Calculated properties

At the SevenNet-l3i5 (machine-learned potential) level, GaTaOBr<sub>3</sub>Cl (No. 1) (remark: doubtful: it includes the strain energy of another functional's geometry) shows a formation energy referenced to the C2 phases of TaGaOCl<sub>4</sub> and TaGaOBr<sub>4</sub> of -5.735 meV/atom.